## 3C-carborundum [F-43m, cubic], Cr(C) defect, charge +1, 3 unpaired electrons, Cr relaxed off the site, like an interstitial beside a vacancy, no free-carrier scattering, 1e20 defects/cm³
HSE06 (partly with r2SCAN force constants) + T-matrix and Boltzmann transport results
remark: the same calculation in r2SCAN missed its lab check on dopants that give free carriers; the defect's scattering is probably a little low; leaves out scattering by the defect's spin or reorientation; may not be converged in the phonon mesh
κ_ph at T = 200 K: 253 W m-1 K-1
κ_ph at T = 400 K: 148 W m-1 K-1
κ_ph at T = 600 K: 109 W m-1 K-1